Calculated properties

Calculations on ZnEt2 adsorbed on amorphous Si3N4 with 4.3 NH2 and 4.3 NH per nm² (molecularly adsorbed at 0.43 per nm²) with r2SCAN+rVV10 (remark: one small patch, and a learned potential made the glass; the surface is metastable, as it has a lower form) yield a net Bader charge on the adsorbate of -0.14 e and a vacuum level shift on adsorption of 0.56 eV.

With transition-state theory on optB88-vdW//r2SCAN+rVV10, we obtain for the reaction Si-H* + BCl3 → Si-Cl* + BHCl2 on (110) face of silicon in which every outermost atom carries one hydrogen atom (1.25 nm² slab cell, gas phase at 10 Pa) (remark: r2SCAN+rVV10 missed its lab check on sticking probabilities) a log10 of the net rate per site in s⁻¹, ignoring competing reactions (150 °C) of -7.6, a log10 of the net rate per site in s⁻¹, ignoring competing reactions (250 °C) of -6.1, a log10 of the net rate per site in s⁻¹, ignoring competing reactions (350 °C) of -5.1 and a log10 of the net rate per site in s⁻¹, ignoring competing reactions (450 °C) of -4.3.

With DFT-HSE06, we obtain for Zr on La's site in hexagonal La2O3 (P-3m1) (in its lowest form at each charge) (remark: not checked against measurements) a lowest principal value of the elastic dipole (positive if it expands the crystal) (charge -1, Fermi level at the valence band top) of -3.9 eV, a middle principal value of the elastic dipole (positive if it expands the crystal) (charge -1, Fermi level at the valence band top) of 0.9 eV and a highest principal value of the elastic dipole (positive if it expands the crystal) (charge -1, Fermi level at the valence band top) of 2.2 eV.

With DFT-r2SCAN, we obtain for a Zn atom (with a share of the trapped electrons; neighbours O at 1.91, 2.04 and 2.12 Å; nearest metal In at 2.48 Å; 2.24 Å from the defect) at interstitial H (charge -1; as a hydroxyl; nearest metals Zn at 2.2 Å, Zn at 2.4 Å, In at 2.8 Å, Ga at 2.9 Å and Zn at 3.1 Å) in amorphous InGaZnO4 (remark: not checked against measurements; a learned potential made the glass; metals trap two of the electrons, and in HSE06 such forms are almost never as stable as charge +1; includes a lasting rearrangement of the glass; without the cell's charged background, about 0.2 eV higher per unit of positive charge; with the core hole its sign may differ) an initial-state Zn 1s binding-energy shift (relative to its element's mean in the defect-free film) of 0.58 eV and an initial-state Zn 1s binding-energy shift (relative to the same atom without the defect) of 1.06 eV.